First-principles data

HLE17 run on Ca2Rh3Zn (R-3m, #166), neutral missing rhodium atom, 24-atom simulation cell finished: near-Fermi-level density of states (DOS, window half-width ≈ 0.4 eV) = 0.559 states/eV per atom
r²SCAN+SOC run on Ti3Pt (Pm-3n, #223), tantalum replacing titanium, sublattice concentration 1/24 finished: near-Fermi-level density of states (DOS, window half-width ≈ 0.4 eV) = 1.106 states/eV per atom
r2SCAN run on In2PSb (P3m1) finished: near-Fermi-level density of states (DOS, window half-width ≈ 0.4 eV) = 0.051 states/eV per atom
r2SCAN run on Hf3CrAl2C2 (P3m1, #156), boron replacing carbon (next to 3 Cr and 3 Hf), sublattice concentration 1/8 finished: near-Fermi-level density of states (DOS, window half-width ≈ 0.4 eV) = 0.373 states/eV per atom, spin polarization P close to the Fermi level = 14.83 %, total spin magnetic moment of the cell = 6.978 Bohr magnetons, largest on-site spin moment = 2.109 Bohr magnetons
HSE06 run on LaZnGa3 (P-1), neutral La-on-Zn antisite, 30-atom cell finished: near-Fermi-level density of states (DOS, window half-width ≈ 0.4 eV) = 0.265 states/eV per atom
HSE06 run on Hf6MoAl (C2/m) finished: near-Fermi-level density of states (DOS, window half-width ≈ 0.4 eV) = 0.661 states/eV per atom
HSE06 run on ScAg8 (I4/mmm, #139) finished: near-Fermi-level density of states (DOS, window half-width ≈ 0.4 eV) = 0.393 states/eV per atom
r2SCAN run on Ti2NbC2N (I4mm, #107) finished: near-Fermi-level density of states (DOS, window half-width ≈ 0.4 eV) = 0.324 states/eV per atom